| compound | symmetry | method | result |
|---|---|---|---|
| orthorhombic MoRhIr$_2$ | Ama2 | r²SCAN | unscreened plasma energy of free electrons 5.00 eV; least unscreened plasma energy over polarisations 4.61 eV; sunlight absorbed by an opaque piece 35 %; daylight through a 10 nm film 8 %; width of hyperbolic range 0.00 eV; mean interband ε2 from 800 to 2500 nm 52 |
| orthorhombic Nd$_3$NiGa$_{10}$ | Pmmm | r²SCAN | shear modulus 58.6 GPa; Young's modulus 143 GPa; Poisson ratio 0.22; density 7.21 g/cm³; hydrostatic bulk modulus 84.6 GPa; universal anisotropy index 0.08 |
| C8H10N2O2 | P21 | r2SCAN+rVV10 | hole mass (along b) 3.4 m_e; hole mass (along a) 5.2 m_e |
| C8H8N2Na2O14U | P-1 | r2SCAN+U | mean electron mass 7.10 m_e |
| triclinic K$_4$CrO$_4$ | P$\bar{1}$ | r2SCAN+U | electron mass (at 8° from [10−1]) 0.74 m_e; electron mass (at 14° from b) 1.0 m_e; electron mass (at 20° from [101]) 1.9 m_e |
| orthorhombic Mg$_2$Pd$_5$Pt | Pbam | r²SCAN | mean Bader basin volume (Mg) 5.3 Å³; mean Bader basin volume (Pd) 18.1 Å³; mean Bader basin volume (Pt) 20.5 Å³ |
| triclinic Hf$_3$MoMn$_8$ | P1 | r²SCAN | plasma frequency 1.74 eV; rms Fermi velocity 1.54 ×10⁵ m/s; resistivity times mean free path 27.8 ×10⁻¹⁶ Ω m²; lowest plasma frequency 1.52 eV; highest plasma frequency 1.90 eV; resistivity times mean free path along best axis 24.4 ×10⁻¹⁶ Ω m² |
| tetragonal Mn$_2$MoO$_6$ | P4$_2$/mnm | r2SCAN+U | magnetisation 1.00 T; spin polarisation at Fermi level 100 % |
| orthorhombic ZrPdPt | Cmcm | r²SCAN | states at the Fermi level per eV per atom of its element (Zr 4d) 0.78; states at the Fermi level per eV per atom of its element (Pd 4d) 0.26; states at the Fermi level per eV per atom of its element (Pt 5d) 0.15 |
| monoclinic Cu$_2$NiF$_8$ | P2$_1$/c | r2SCAN+U | mean Bader basin volume (Cu) 8.6 Å³; mean Bader basin volume (Ni) 8.4 Å³; mean Bader basin volume (F) 12.9 Å³ |
| monoclinic Rb$_3$CeU$_2$Te$_6$ | C2/m | r2SCAN+rVV10 | volume 39 Å³/atom |
| orthorhombic TiPt$_5$ | Cmmm | r²SCAN | elastic constant (C44) 93.6 GPa; elastic constant (C55) 131 GPa; elastic constant (C66) 121 GPa |
| orthorhombic SrPtSn$_2$ | Immm | r²SCAN | absorption of a small sphere in water (400 to 700 nm) 18 μm²/μm³; absorption of a small sphere in water (700 to 1350 nm) 6.9 μm²/μm³ |
| FrAsS3 | Immm | r2SCAN+rVV10 | hole mass (along a) 0.75 m_e; hole mass (along c) 3.4 m_e; hole mass (along b) 8.8 m_e |
| orthorhombic CaAlF$_5$ | P2$_1$2$_1$2$_1$ | r²SCAN | distance to the next valence band 0.00 eV |
| monoclinic Nb$_6$CP$_2$ | P2$_1$/c | r²SCAN | plasma frequency 2.60 eV; rms Fermi velocity 2.77 ×10⁵ m/s; resistivity times mean free path 22.0 ×10⁻¹⁶ Ω m²; lowest plasma frequency 2.22 eV; highest plasma frequency 2.88 eV; resistivity times mean free path along best axis 18.4 ×10⁻¹⁶ Ω m² |
| BeGeAsP | Cc | r²SCAN | hole mass (at 17° from c) 0.15 m_e; hole mass (along b) 0.55 m_e; hole mass (at 17° from the normal to the bc plane) 0.98 m_e |
| monoclinic LaMg$_{11}$Pt | C2/m | r²SCAN | field gradient Vzz (La) 4.03 ×10²¹ V/m²; field gradient's asymmetry (La) 0.60; quadrupole coupling size (La) 20.1 MHz; highest NQR line (La) 4.13 MHz |
| tetragonal CsMgAs | P4/nmm | r2SCAN+rVV10 | volume 30 Å³/atom |
| Ba4AgInI2 | P2/m | r2SCAN+rVV10 | net moment 0.1 μB/atom |
| triclinic C$_6$H$_{17}$NO$_2$P$_2$ | P$\bar{1}$ | r2SCAN+rVV10 shifted to the HSE06 gap | refractive index at long wavelengths 1.63; electronic permittivity 2.64; refractive index at 589 nm 1.64; birefringence at long wavelengths 0.009; birefringence at 589 nm 0.008; Abbe number 62 |
| trigonal Li$_2$ZnS$_2$ | P3m1 | r²SCAN | volume 17 Å³/atom |
| tetragonal SrAl$_3$Ge | I4mm | r²SCAN | mean interband ε2 from 800 to 2500 nm 22 |
| tetragonal Au$_2$Sn$_2$Bi | P4/mbm | r²SCAN | states at Fermi level with spin-orbit coupling 0.43 per eV per atom |
| orthorhombic YScCr$_2$O$_8$ | F222 | r2SCAN+U | hole mass (along a) 2.3 m_e; hole mass (along b) 5.9 m_e; hole mass (along c) 8.5 m_e |
| monoclinic AgGe$_3$Te$_4$ | Pm | r2SCAN+rVV10 | mean Bader basin volume (Ag) 20.4 Å³; mean Bader basin volume (Ge) 19.8 Å³; mean Bader basin volume (Te) 31.5 Å³ |
| orthorhombic Ca$_6$PtAg$_5$ | Cmmm | r²SCAN | colour CIELAB (L*) 85; colour CIELAB (a*) -1; colour CIELAB (b*) 17; colour CIELAB (C*) 17 |
| Li2ThSb2 | P-3m1 | r2SCAN+rVV10 shifted to the HSE06 gap | refractive index at long wavelengths 3.53; electronic permittivity 12.4; refractive index at 589 nm 4.09; birefringence at long wavelengths 0.393; birefringence at 589 nm 0.730; onset of direct absorption at 1 per μm 1.39 eV |
| trigonal Cs$_3$NaBe$_2$F$_8$ | P$\bar{3}$m1 | HSE06 | calculated least direct gap 9.09 eV; calculated band gap with spin-orbit coupling 9.01 eV |
| orthorhombic Y$_2$PdTe | Cmcm | r2SCAN+rVV10 | colour CIELAB (L*) 64; colour CIELAB (a*) 3; colour CIELAB (b*) -1; colour CIELAB (C*) 4 |
| orthorhombic Ca$_5$MgZn$_6$ | Immm | r²SCAN | nearest neighbours (Mg–Zn) 2.91 Å; nearest neighbours (Ca–Zn) 3.03 Å |
| monoclinic VSbF$_5$ | C2/c | r2SCAN+U | elastic constant (C11) 68.1 GPa; elastic constant (C12) 7.6 GPa; elastic constant (C13) 34.8 GPa; elastic constant (C22) 65.1 GPa; elastic constant (C23) 38.1 GPa; elastic constant (C33) 111 GPa |